First-principles data

the reaction RuH(PF2)2(PF3)* → RuH(PF2)2* + PF3* on Ru(0001) by RPBE//rev-vdW-DF2 (remark: only an estimate, as no saddle converged) -> intrinsic activation energy of the surface step, from the adsorbed reactant 1.58 eV
CH2CHCCH2* → CH2CHCCH* + H* on Mo(110) by optB88-vdW//rev-vdW-DF2 (remark: the same calculation in rev-vdW-DF2 missed its lab check) -> intrinsic activation energy of the surface step, from the adsorbed reactant 0.34 eV
the reaction C6H6* → CHCHCHCHCHCH* on Rh(111) by r2SCAN+rVV10//rev-vdW-DF2 (remark: the same calculation in rev-vdW-DF2 missed its lab check; the slab's lower magnetic state isn't used) -> intrinsic activation energy of the surface step, from the adsorbed reactant 1.49 eV, apparent activation energy relative to the gas-phase reactant -1.32 eV
decomposition of adsorbed cyclo[CH2CH2CH2CHCHCH] to adsorbed 1,3-cyclohexadiene and adsorbed H on Ir(111), chd: 1,3-cyclohexadiene by optB88-vdW//rev-vdW-DF2 (remark: the same calculation in rev-vdW-DF2 missed its lab check) -> intrinsic activation energy of the surface step, from the adsorbed reactant 0.66 eV
dissociation of adsorbed CH3NH2 into adsorbed CH2NH2 and H on the Al/Rh-terminated RhAl(110) surface by r2SCAN+rVV10//rev-vdW-DF2 (remark: the same calculation in rev-vdW-DF2 missed its lab check) -> intrinsic activation energy of the surface step, from the adsorbed reactant 0.90 eV, apparent activation energy relative to the gas-phase reactant -0.25 eV
decomposition of adsorbed Sc(C2H5)I2 to adsorbed ScI2 and adsorbed C2H5 on Al/Sc-terminated Al3Sc(111) by optB88-vdW//rev-vdW-DF2 (remark: the same calculation in rev-vdW-DF2 missed its lab check) -> intrinsic activation energy of the surface step, from the adsorbed reactant 0.60 eV
the reaction SiBrCH3* → CH3* + SiBr* on Si-terminated TiSi(210) (axes b < c < a) by optB88-vdW//rev-vdW-DF2 (remark: the same calculation in rev-vdW-DF2 missed its lab check) -> intrinsic activation energy of the surface step, from the adsorbed reactant 1.20 eV
elementary step SiHCH3* + * → CH3* + SiH* on W(110) by r2SCAN+rVV10//rev-vdW-DF2 (remark: the same calculation in rev-vdW-DF2 missed its lab check) -> intrinsic activation energy of the surface step, from the adsorbed reactant 1.17 eV